According to HSE06 (relaxed in HSE06), O-site Cl in amorphous In-Ga mixed oxide ([In]:[Ga] = 1:1) (remark: a learned potential made the glass; not checked against measurements) has a standard deviation over sites of the reaction energy of filling the O vacancy (from ½Cl2, charge +2 when empty and +1 when filled, Fermi level at the conduction band minimum) of 0.63 eV.